Calculated properties

Compound & Method & Result \\
\hline
gas-phase abstraction TaH3Cp2 + NH2 → TaH2Cp2 + NH3 & ωB97X-D3(BJ) & doublet TS entropy relative to isolated reactants (T = 298 K, p = 1 bar) -125.8 J/(mol K); ZPE correction to the doublet barrier height measured from the isolated reactants 6.2 kJ/mol \\
the gas-phase protolysis Si(CH3)3(NH2) + NH3 → Si(CH3)2(NH2)2 + CH4 & ωB97X-D3(BJ) & S(TS) − S(separated reactants) at 298 K and 1 bar on the singlet spin surface -159.6 J/(mol K); zero-point energy of the singlet transition state relative to the separated reactants 0.6 kJ/mol \\
the gas-phase insertion SiHCl3 + GeH2 → GeH3SiCl3 & ωB97X-D3(BJ) & S(TS) − S(separated reactants) at 298 K and 1 bar on the singlet spin surface -152.8 J/(mol K); zero-point energy of the singlet transition state relative to the separated reactants 5.4 kJ/mol \\
gas-phase proton-transfer reaction ZrCl$_4$ + CH$_3$SH → Zr(CH$_3$S)Cl$_3$ + HCl & ωB97X-D3(BJ) & S(TS) − S(separated reactants) at 298 K and 1 bar on the singlet spin surface -141.3 J/(mol K); zero-point energy of the singlet transition state relative to the separated reactants -3.7 kJ/mol \\